- Ti5Ge2Si3 [P2/m, No. 10], 1.5 GPa: LAK (remark: doubtful) density of states within about 0.2 eV of the Fermi level 0.467 states/eV per atom
- rhombohedral diantimony tritelluride [R-3m, No. 166], strained +1.2% in shear between [11-20] and [1-100]: evGW0@r2SCAN calculated smallest direct gap 0.344 eV
- Pb4SnS3Se2 [I4/mmm]: HSE06 calculated smallest direct gap 0.483 eV
- In3Ga2N2As3 [Cm, No. 8]: PBEsol calculated band gap 0.00 eV